DFT results

[PBEsol] a single Ru adatom on Cu(111) with Pt in a quarter of its top layer (remark: the same calculation in r2SCAN+rVV10 missed its lab check on metal adatoms; the added element's arrangement is assumed): energy of adsorption from the free atom (negative for stable adsorption) = -3.933 eV